Calculated properties

TlVO3 [Pbcm], H substituting for O (site 3 of 3), 1 in 24
functional: PBEsol
total magnetic moment per cell: 1 Bohr magnetons
highest spin magnetic moment among all atomic sites: 0.535 Bohr magnetons

monoclinic ordered Sn1.5Si1.5N4 [#6], Al incorporated on the Si sublattice (site 2 of 3), substitution level 1/6
functional: r2SCAN
total magnetic moment per cell: 1 Bohr magnetons
highest spin magnetic moment among all atomic sites: 0.136 Bohr magnetons

rhombohedral ordered SnS1.75Se0.25 [#160], P incorporated on the S sublattice (site 2 of 3), substitution level 1/14
functional: TPSS
remark: doubtful
total magnetic moment per cell: 1 Bohr magnetons
highest spin magnetic moment among all atomic sites: 0.227 Bohr magnetons

monoclinic scandium aluminate [#8], Ti incorporated on the Sc sublattice (4-fold site), Ti doping level: 25%
functional: mBJ
total magnetic moment per cell: 1 Bohr magnetons
highest spin magnetic moment among all atomic sites: 0.830 Bohr magnetons

orthorhombic chromium trioxide [#40], Ta incorporated on the Cr sublattice, Ta doping level: 12.5%
functional: LDA+U
total magnetic moment per cell: 1 Bohr magnetons
highest spin magnetic moment among all atomic sites: 0.465 Bohr magnetons

α-silicon nitride, Al incorporated on the Si sublattice (site 1 of 2), substitution level 1/12
functional: PBE0
remark: doubtful
total magnetic moment per cell: 0.000 Bohr magnetons
highest spin magnetic moment among all atomic sites: 0.001 Bohr magnetons

trigonal ordered WSe1.5Te0.5 [#156], P incorporated on the Te sublattice, substitution level 1/4
functional: r2SCAN+rVV10
remark: doubtful: the moment doesn't fit the electron count, so bands are partly filled on this k-mesh
total magnetic moment per cell: 0.875 Bohr magnetons
highest spin magnetic moment among all atomic sites: 0.120 Bohr magnetons

PbFCl-type bismuth oxybromide, neutral vacant Br site, 24-atom simulation cell
functional: rVV10
remark: doubtful: the moment doesn't fit the electron count, so bands are partly filled on this k-mesh
total magnetic moment per cell: 0.629 Bohr magnetons
highest spin magnetic moment among all atomic sites: 0.018 Bohr magnetons